r2SCAN+U+rVV10 run on MnNbBr6 (space group C2) finished: volume per atom = 29.3 Å³/atom
r2SCAN run on PaCuSi (space group P63/mmc) finished: volume per atom = 18.2 Å³/atom
r2SCAN run on UO3 (uranium trioxide) (space group C2/m) finished: net spin moment = 0.00 μB/atom
PBE run on CaTe (calcium telluride) (space group F-43m) finished: mass density = 3.11 g/cm^3, atomization energy per atom = 3.57 eV/atom [expt.: CaTe (B1, Fm-3m): density = 4.33 g/cm³; CaTe (Fm-3m): cohesive energy = 662 kJ/mol (heats of formation)]
r2SCAN+U run on RbV2F6 (space group Imma) finished: mass density = 3.54 g/cm^3, formation energy ΔE_cp relative to the most competing phases = -10 meV atom⁻¹, DOS(E_F) = 0.18 per eV per atom
r2SCAN run on K2LiCuF6 (space group Fm-3m) finished: volume per atom = 12.3 Å³/atom
r2SCAN run on Ba2ScHO3 (space group I4mm) finished: G = 44 GPa, elastic modulus = 111 GPa
optB86b-vdW run on SrSn2Cl6 (space group P31m) finished: mass density = 3.91 g/cm^3
r2SCAN run on Ni2Be12C3 (space group I4/mmm) finished: volume per atom = 7.5 Å³/atom
r2SCAN run on NaAgBr3 (space group P21/c) finished: net spin moment = 0.00 μB/atom
HSE06 run on Li4HgS3 (space group C2/m) finished: computed direct gap E_g^dir = 4.02 eV
r2SCAN+rVV10 run on LiCuFe2Te4 (space group I-42m) finished: maximum atomic magnetic moment μ_max = 3.42 Bohr magnetons, saturation magnetisation μ_0M_s = 0.00 T, energetic preference for ferromagnetism over the lowest-lying alternative ordering = -364 meV per magnetic atom